Calculated properties

With r2SCAN, we obtain for Ga2ZnPoTe3 (Cm) a volume of 31 Å³/atom. Calculations on rubidium lithium zinc telluride (RbLiZnTe2) (I-4m2) with PBEsol (remark: doubtful: it relaxed to a cell whose proportions differ from the given one's by over 8%) yield a volume of 29 Å³/atom. With PBEsol, we obtain for intermetallic Ti2Pd2In (P4/mbm) a volume of 17 Å³/atom. Calculations on MgCd4S3Se2 (Cm) with r2SCAN yield a volume of 26 Å³/atom. Calculations on zirconium platinum germanide (Zr2PtGe2) (P4/mbm) with PBEsol yield a volume of 17 Å³/atom. Calculations on intermetallic Pt2NiCuAl6 (P3m1) with EAM (force field) yield a volume of 16 Å³/atom. With HSE06, we obtain for titanium tin oxide (TiSnO4) (I4_1md) a volume of 11 Å³/atom. With r2SCAN, we obtain for magnesium mercury selenide (Mg2HgSe3) (Cc) a volume of 27 Å³/atom. With r2SCAN, we obtain for strontium lithium copper oxide (SrLiCuO2) (P-4m2) a volume of 14 Å³/atom. Calculations on D022 niobium trialuminide (I4/mmm) with MACE-MPA-0 (machine-learned potential) yield a volume of 15 Å³/atom. Calculations on normal spinel magnesium orthostannate (Fd-3m) with rigid-ion Morse (force field) yield a volume of 12 Å³/atom. With PBEsol, we obtain for scandium gallium nitride (Sc5GaN6) (C2/m) a volume of 11 Å³/atom. Calculations on potassium astatide (Fm-3m) with HSE06 yield a volume of 49 Å³/atom. Calculations on niobium nickel arsenide (Nb2NiAs) (P2_1/m) with SevenNet-0 (machine-learned potential) yield a volume of 16 Å³/atom. With r2SCAN, we obtain for Zn2Mg3STe4 (Cm) a volume of 30 Å³/atom. With PBEsol, we obtain for intermetallic Ca6ZnGa (I4/mmm) a volume of 32 Å³/atom.